DFT results

| crystal | symmetry | theory | interband ε2 averaged over 800–2500 nm |
|---|---|---|---|
| Pd₁₂CuAl₃ | P4/mmm | DFT (r2SCAN) | 50 |
| Y5Sc4 | P63/mcm | DFT (r2SCAN) | 30 |
| VMnGa | P63/mmc | DFT (r2SCAN) | 19 |
| Pd₄PtBi₂ | C2/m | DFT (r2SCAN) | 47 |
| Ag₃Au₂Ge | Imma | DFT (r2SCAN) | 37 |
| Nb3GeB | Cmcm | DFT (r2SCAN) | 40 |
| Pd₅ZnAl₂ | I4/mmm | DFT (r2SCAN) | 23 |
| Ta₂RuPt | P4/mmm | DFT (r2SCAN) | 20 |